crystal, system, theory, remark, n-type Schottky barrier with polarisation pointing away from the interface [eV], electron injection barrier at the electrode to which the polarization points [eV], hole injection barrier at the electrode from which the polarization points away [eV], hole barrier Φh at the interface with positive bound polarization charge [eV]
metal-ferroelectric-metal stack of (001)-oriented P4mm BaTiO3 and V(001) electrodes at zero bias, "16 cation planes thick, ending in TiO2 below and BaO above, bcc V strained to fit the film, abrupt single-domain model, polarized away from the top interface, reached by spontaneous reversal from the opposite polarity", PBEsol on r²SCAN+rVV10 geometries, "the same calculation in HSE06 missed its lab check; the electrode is strained by up to 5.9%; carriers spilled into the film in r2SCAN+rVV10, so barriers and fields reflect a pinned band edge, not the interface", -0.46, -0.05, 2.29, 1.88
zero-bias junction of FE HfO2(001) (Pca2_1) with Ti-terminated TiN(111) on both sides, "monodomain film of 8 cation layers, rocksalt TiN electrodes strained to the film lattice, sharp interfaces, P relative to cubic fluorite", HSE06 band edges on the r²SCAN+rVV10 line-up, this method missed its lab check, 1.62, 1.61, 4.53, 4.54
MFM capacitor of tetragonal (P4mm) BaTiO3 (001) with its Ru-terminated RuAl(001) top and bottom electrodes shorted, "16 cation planes thick, ending in TiO2 below and BaO above, CsCl-type RuAl strained to fit the film, abrupt single-domain model, polarized toward the top interface", LDA on r²SCAN+rVV10 geometries, "the same calculation in HSE06 missed its lab check; the electrode is strained by up to 5.9%; carriers spilled into the film in r2SCAN+rVV10, so barriers and fields reflect a pinned band edge, not the interface", 0.42, -0.18, 1.33, 1.93
wurtzite Al0.67Sc0.33N(0001) thin-film capacitor with its top and bottom Pt(111) electrodes shorted together, "thickness 6 cation planes, cation-ordered alloy (zigzag chains of the less abundant cation), fcc-Pt strained in plane to the ferroelectric, atomically sharp interfaces, monodomain", HSE06 band edges on the r²SCAN+rVV10 line-up, this method missed its lab check; the film is so thin that its interfaces distort its middle, 2.32, 2.53, 1.94, 1.73